Simulation summary

corundum (aluminium oxide), vacancy–Ge complex (V(O)–Ge(Al)), net spin moment: 0 μB for charge +1, 1 μB for charge 0 by r2SCAN meta-GGA (remark: such barriers missed their lab check, and real ones can be far lower) => ΔE_b for electron capture, q = +1 (classical, from potential energy curves along the configuration coordinate) 0.17 eV, electron capture barrier from Marcus theory (initial charge state +1) 0.18 eV, hole capture barrier from Marcus theory (initial charge state 0) 2.42 eV
ordered In0.5Al0.5P (P-4m2), substitutional W impurity at the Al site (W(Al)) by HSE06 hybrid DFT => ZPL (h⁺ capture at q = 0) 1.28 eV, relaxation energy for hole capture in charge state 0 0.11 eV, emission maximum assuming radiative hole capture by a center of charge 0 1.17 eV, emission bandwidth at 300 K for hole capture by a center of charge 0 0.18 eV
perovskite modification of LaLuO3, film orientation: (111), biaxial strain: -2%, SG: P21/c, axes: pseudocubic a ≤ b ≤ c, T: 0 K, single domain, constant strain by DFT-LDA (remark: not checked against measurements) => large-signal ε_r (E ⊥ film plane, ±1 MV/cm) 28.4, field-induced polarization perpendicular to the film at 1 MV/cm 2.43 μC cm⁻², out-of-plane energy storage density at 1 MV/cm 1.23 J/cm³
a-In–Ga–Zn–O with cation ratio In:Ga:Zn = 2:1:2, O atom (bonded to 3 In; 3.07 Å from the defect) at an O vacancy holding one H (charge +1; as H on metal; the missing O was bonded to 1 Ga and 3 Zn; nearest metals Zn at 2.0 Å, Zn at 2.2 Å, Ga at 2.3 Å, Zn at 2.7 Å and Zn at 3.3 Å) by r2SCAN meta-GGA (remark: not checked against measurements; a learned potential made the glass; without the cell's charged background, about 0.2 eV higher per unit of positive charge; with the core hole its sign may differ) => initial-state chemical shift of the O 1s binding energy from its mean in the defect-free film -0.32 eV, initial-state oxygen 1s core-electron binding energy minus that of the same atom without the defect 0.06 eV
hydroxylated (101) face of α-cristobalite SiO2 with 4.9 OH nm⁻² present as single silanols, band of the O-H stretch of OH bonded to Hf and Si (one mode per cell) at the reacting site before the step O-Hf(OMe)3* → O-HfH(OMe)2* + H2C=O (earlier: Hf(OMe)4 monomer binds at O-H and loses OMe as MeOH), simulation cell of 1.6 nm² by DFT (PBEsol) => average length of the stretching bonds 0.985 Å
reaction Ru(acac)2(CO)2* → Ru(acac)2(CO)* + CO* on Ru(10-15) precovered with 4.1 CH3 per nm², 1.69 nm² cell, acac: acetylacetonate by harmonic transition-state theory on optB88-vdW//rev-vdW-DF2 (remark: the same calculation in rev-vdW-DF2 missed its lab check on clean surfaces' barriers; any barrier to entering the layer is left out; may be too fast, as any rise to the separated fragments isn't counted) => log₁₀ of the reaction probability per gas-surface collision at 300 °C, without blocking by the layer 0.0
bare GaAs(110), etch step *Ga + *AsH2 + HBr(g) → *Ga-Br + AsH3(g) (HBr turning AsH2 into AsH3; once the site has reacted with 2 HBr), 1.35 nm² cell by rev-vdW-DF2//r2SCAN+rVV10 (remark: not checked against measurements; the barrier may be largely the molecule's release from another site) => intrinsic activation barrier (referenced to the adsorbed reactants) 0.43 eV, transition-state energy relative to the separated reactants -0.22 eV, backward activation energy E_a,b (adsorbed products as reference) 0.83 eV
germanium (Ge) (Fd-3m), titanium replacing germanium at the Shockley partial of 90° character, Burgers vector 1/6⟨112⟩, line along ⟨110⟩, glide plane (111), core structure: glide set, with the double-period reconstruction, one defect per 16.1 Å of line by dielectric-dependent r2SCAN hybrid on r2SCAN geometries (remark: the same calculation in r2SCAN missed its lab check in Si; an electronic state is unsure) => dislocation binding energy of the defect with charge -1, positive if attractive 1.26 eV
amorphous indium gallium oxide with an atomic In:Ga ratio of 1:1, O atom (bonded to 2 In and 1 Ga at 1.80 to 2.17 Å), defect-free, melt-quenched sample 5 by LAK on r2SCAN geometries (remark: such values missed their lab check; a learned potential made the glass) => ¹⁷O quadrupolar coupling constant C_Q 3.90 MHz
amorphous In-Ga-Zn oxide (In:Ga:Zn = 5:1:6), O atom (bonded to 2 In and 2 Zn; 3.53 Å from the defect) at interstitial H (charge +1; as a hydroxyl; nearest metals Zn at 2.4 Å, Ga at 2.6 Å, Zn at 2.6 Å, Zn at 2.7 Å and In at 2.8 Å) by r2SCAN meta-GGA (remark: not checked against measurements; a learned potential made the glass; without the cell's charged background, about 0.2 eV higher per unit of positive charge; with the core hole its sign may differ) => initial-state chemical shift of the O 1s binding energy from its mean in the defect-free film 0.15 eV, initial-state oxygen 1s core-electron binding energy minus that of the same atom without the defect 0.30 eV
the aqueous oxidation of the Ge-H bond of GeH(SiH3)2-H (a cluster model of SiGe) by H2O2 with F⁻, 3 further explicit waters, etchant at 1 mol/L, its parts already together, one-step oxidation by PBE0-D3(BJ)/SMD//B3LYP-D4 (remark: this method missed its lab check; B3LYP-D4 and ωB97M-V disagree, so the saddle may be misplaced; ωB97M-V's barriers for Ge and SiGe are far above those from measured etch rates) => ΔG‡(25 °C, largest rise from reactants or any earlier minimum) 131.0 kJ mol⁻¹, log10 k (Eyring, per bond, k in s⁻¹, 25 °C, 1 M preassociated etchant) -10.2
gaseous W(NMe2), name: (dimethylamido)tungsten by binary-encounter-Bethe (BEB) theory on G0W0 levels//ωB97X-D3(BJ) (remark: not checked against measurements) => electron collisional ionisation rate coefficient in a Maxwellian plasma with kT_e = 2 eV 2.8e-15 m³/s, electron collisional ionisation rate coefficient in a Maxwellian plasma with kT_e = 3 eV 1.2e-14 m³/s, electron collisional ionisation rate coefficient in a Maxwellian plasma with kT_e = 5 eV 4.6e-14 m³/s, electron collisional ionisation rate coefficient in a Maxwellian plasma with kT_e = 10 eV 1.6e-13 m³/s
amorphous Ga-Zn oxide (Ga:Zn = 5:1), O atom (of a hydroxyl; neighbours Ga at 1.87 Å (which has 4 O), Ga at 2.19 Å (5 O); H at 0.972 Å; 0.97 Å from the defect) at interstitial H (charge +1; as a hydroxyl; nearest metals Ga at 2.3 Å, Ga at 2.8 Å, Ga at 2.9 Å, Zn at 2.9 Å and Ga at 3.1 Å), 1 eV broadening, energy scale calibrated to ZnO's measured peak by r2SCAN with half a core hole (remark: such values missed their lab check; a learned potential made the glass) => O K-edge XANES onset energy at σ = 0.25 Mb 533.96 eV, absorption-weighted mean photon energy ⟨E⟩ at the O K edge from 528 to 548 eV 539.92 eV, O K-edge XANES peak energy (peak 1 of 2) 536.8 eV, O K-edge photoabsorption peak location (no. 2 of 2) 540.6 eV
the gas-phase dissociative ionization e⁻ + HfF4(AsH3) → HfF3(AsH3)⁺ + F + 2 e⁻ by CCSD(T)//ωB97X-D3(BJ) (remark: not checked against measurements) => thermochemical threshold at 0 K 13.10 eV
amorphous In-Zn oxide (In:Zn = 5:1), O atom (neighbours In at 2.12 Å (which has 6 O), In at 2.15 Å (5 O), In at 2.16 Å (6 O), In at 2.22 Å (6 O)), defect-free, quenched sample 1, 1 eV broadening, energy scale calibrated to ZnO's measured peak by LAK with a full core hole on r2SCAN geometries (remark: such values missed their lab check; a learned potential made the glass) => O K-edge XANES onset energy at σ = 0.25 Mb 531.65 eV, absorption-weighted mean photon energy ⟨E⟩ at the O K edge from 528 to 548 eV 538.31 eV, O K-edge XANES peak energy (peak 1 of 2) 533.3 eV, O K-edge photoabsorption peak location (no. 2 of 2) 538.4 eV
hydroxylated monoclinic HfO2(-111), with 2.3 terminal OH and 2.3 bridging OH per nm², surface Hf atom (bonded to 6 O, and to O of the adsorbate; 1.8 Å below the adsorbate-free surface's top heavy atom) beside the adsorbed product of the step O-H* + O-Ti(OiPr)3* → (O)2Ti(OiPr)2* + iPrOH (earlier: Ti(OiPr)4 binds at O-H and loses OiPr as iPrOH), coverage 0.76 per nm² by HSE06 ΔSCF on r2SCAN+rVV10 geometries (remark: its lab check passed, but had no case like this; the product may have lower forms; less sure for a transition metal in a compound) => Hf 4f7/2 binding energy shift relative to the substrate peak 0.10 eV
bare Mo(110), band of the rock of CH3 bonded to C (mixed with the C-C stretch of CH3 bonded to C; the 3rd highest in wavenumber of 8 such; 2 modes per cell) at the reacting site after the step SiH3(NiPr2) → SiH3* + NiPr2*, 1.1 nm² cell by rev-vdW-DF2 (remark: such values missed their lab check in r2SCAN+rVV10; the product may have lower forms) => harmonic band position averaged over modes with intensities as weights 916 cm-1
reaction Ni(tmeda)Cl2* + Al* → Ni(tmeda)Cl* + AlCl* on Al-terminated Ni2Al3(10-11), tmeda: tetramethylethylenediamine by optB88-vdW//rev-vdW-DF2 (remark: the same calculation in rev-vdW-DF2 missed its lab check; the barrier may be too low, as DFT didn't follow the whole path) => activation energy relative to the separately adsorbed reactants 0.52 eV
a-In–Ga–Zn–O with cation ratio In:Ga:Zn = 3:1:1, In atom (bonded to 6 O at 2.15 to 2.27 Å), defect-free, melt-quenched sample 5 by r2SCAN with semicore states (remark: such values missed their lab check, which had only other elements; a learned potential made the glass) => ¹¹⁵In nuclear quadrupole coupling constant (C_Q) 219 MHz
amorphous Ga-Zn oxide (Ga:Zn = 1:1), Zn atom (bonded to 4 O; 3.82 Å from the defect) at an O vacancy with one H 4.0 Å away (charge -1; as H on metal; the missing O was bonded to 2 Ga and 2 Zn; the metals nearest to the vacant site are Ga at 1.3 Å, Zn at 1.8 Å, Zn at 2.1 Å, Zn at 3.2 Å and Zn at 3.4 Å) by r2SCAN meta-GGA (remark: such values missed their lab check; a learned potential made the glass; metals trap two of the electrons; the sign means little, as η is near 1) => C_Q (e²qQ/h) of ⁶⁷Zn 11.0 MHz, asymmetry η_Q of the quadrupole coupling tensor 0.90
amorphous indium gallium oxide with an atomic In:Ga ratio of 1:5, O atom (bonded to 3 Ga; 2.46 Å from the defect) at interstitial H (charge +1; as a hydroxyl; nearest metals Ga at 2.4 Å, Ga at 2.5 Å, Ga at 2.6 Å, Ga at 3.0 Å and Ga at 3.4 Å) by r2SCAN meta-GGA (remark: not checked against measurements; a learned potential made the glass; without the cell's charged background, about 0.2 eV higher per unit of positive charge; with the core hole its sign may differ) => initial-state chemical shift of the O 1s binding energy from its mean in the defect-free film 0.54 eV, initial-state oxygen 1s core-electron binding energy minus that of the same atom without the defect 0.15 eV
a-InGaZnO4 (6.9 OH/nm²), band of the C-C stretch of CH3 bonded to C (the lower in wavenumber of 2 such; 2 modes per cell) at the reacting site before the step O-SiH2(NEt2)* + H2O → O-SiH2(OH)* + HNEt2 (earlier: SiH2(NEt2)2 binds at O-H and loses NEt2 as HNEt2), simulation cell of 1.2 nm² by r2SCAN+rVV10 (remark: not checked against measurements; one small patch, and a learned potential made the glass) => integrated IR absorption intensity per cell, polarised along the surface normal 20 km/mol
O vacancy near the interface of orthorhombic HfO2(100) on amorphous SiO2, d = 0.7 Å from interface 1, in the o-HfO2 region by HISS (remark: one site in one model; shallow levels aren't counted; the defect moves or rebonds away from this site) => stable charge state with the Fermi level at the VBM of orthorhombic HfO2 2 e, preferred charge state with E_F at the bottom of the conduction band of orthorhombic HfO2 -2 e
amorphous Si2N2O terminated with 1.7 NH2, 3.4 OH and 3.4 NH per nm², O atom (bonded to C, and to Si of the surface; accepting an H bond from O) of intact adsorbed acetone, adsorbed at an areal density of 0.85/nm² by r2SCAN ΔSCF on r2SCAN+rVV10 geometries (remark: not checked against measurements; one small patch, and a learned potential made the glass; the surface is metastable, as it has a lower form) => core-level O 1s binding-energy shift (relative to O bonded to C in gaseous acetone) -0.91 eV, initial-state part of the O 1s shift (relative to O bonded to C in gaseous acetone) 0.57 eV, final-state (screening) part of the O 1s shift (relative to O bonded to C in gaseous acetone) -1.48 eV
GaN(0001) carrying 3 Cl per 4 outermost Ga, one impact of a neutral 15 eV Ar atom, normal incidence, aimed 0.1 Å from the highest Ga atom, on a line passing 1.78 Å from an Cl 1.8 Å above the top and 1.85 Å from an Cl 1.8 Å above the top, slab at 0 K by r2SCAN molecular dynamics (remark: one trajectory, not a mean) => maximum depth d_max of Ar below the topmost host atom (negative above it) -1.44 Å, closest-approach distance r_min of the projectile to any chlorine atom 2.15 Å, closest-approach distance r_min of the projectile to any gallium atom 1.92 Å, closest-approach distance r_min of the projectile to any nitrogen atom 2.62 Å, maximum recoil energy of any N target atom 0.09 eV, maximum recoil energy of any Ga target atom 1.70 eV
β-Si3N4(0001) covered with NH2 (6.0 nm⁻²) and NH (6.0 nm⁻²), band of the antisymmetric Si-N stretch of N bonded to Hf and two Si (one mode per cell) at the reacting site after the step N-H* + HfI4 → N-HfI3* + HI, simulation cell of 1.5 nm² by DFT (PBEsol) (remark: such values missed their lab check in r2SCAN+rVV10; the product may have lower forms) => harmonic vibrational wavenumber ν̃ 1034 cm-1
O transfer from adsorbed HCOOH to the surface, leaving adsorbed CHOH, on Ir(111) already bearing 1.9 MeCp ligands per square nanometer, A = 1.61 nm² by RPBE//rev-vdW-DF2 (remark: the clean surface's cell may differ in width) => change in apparent activation energy relative to the clean surface, both measured from the gas phase 0.12 eV
amorphous indium zinc oxide with an atomic In:Zn ratio of 2:1, O atom (bonded to 1 In and 3 Zn; 3.11 Å from the defect) at an O vacancy (charge +2; the missing O was bonded to 1 In and 3 Zn; nearest metals Zn at 1.9 Å, Zn at 2.3 Å, Zn at 2.4 Å, In at 2.5 Å and In at 3.3 Å) by r2SCAN meta-GGA (remark: not checked against measurements; a learned potential made the glass; without the cell's charged background, about 0.2 eV higher per unit of positive charge; with the core hole its sign may differ) => initial-state chemical shift of the O 1s binding energy from its mean in the defect-free film 0.15 eV, initial-state oxygen 1s core-electron binding energy minus that of the same atom without the defect 0.09 eV
As vacancy close to the interface between Al2O3 and the As-terminated GaAs(001) surface, 3.6 Å into the GaAs from interface 1, the upper As-terminated (001) face of GaAs against Al2O3, at a site bonded to 4 Ga by TASK (remark: one site in one model; shallow levels aren't counted; includes a wider rearrangement of the stack; the defect moves or rebonds away from this site) => stable charge state at the VBM of GaAs 1 e, equilibrium charge state with E_F at the conduction band edge of GaAs -3 e
tetragonal (P42/nmc) ZrO2 co-doped with 6.25 at.% Sr and 6.25 at.% W (cation basis), fully relaxed, single Zr28Sr2W2O64 SQS by DFT-LDA (remark: the same calculation in r2SCAN+rVV10 missed its lab check) => orientationally averaged static dielectric constant, clamped cell 36.6, lowest principal static dielectric constant at constant strain 30.5, intermediate principal static dielectric constant at constant strain 33.1, maximum principal value of the clamped static dielectric tensor (constant strain) 46.3
elemental silver (Ag) (Fm-3m), Ti diffusion via vacancies, Ag-site substitutional–vacancy pair, vacancy also on the Ag site by PBEsol on r2SCAN geometries (remark: the same calculation in r2SCAN missed its lab check on differences between solutes) => intrinsic diffusion activation energy (equilibrium vacancies) 1.99 eV, activation energy of diffusion at a fixed vacancy concentration 1.00 eV
shorted capacitor of polar (Pca21) Hf0.5Zr0.5O2 (001) on Ti-ended TiN(111) and under Au(111), 8 cation planes thick, ordered alloy, rock-salt TiN and fcc Au strained to fit the film, abrupt single-domain model, polarization counted from cubic fluorite, at the bottom electrode by PBEsol with a finer k-mesh on r2SCAN+rVV10 geometries (remark: the same calculation in r2SCAN+rVV10 missed its lab check; an electrode reconstructed; includes any change in the interface's bonding) => change in electron barrier height on polarisation reversal (pointing away from the electrode minus towards it) 0.79 eV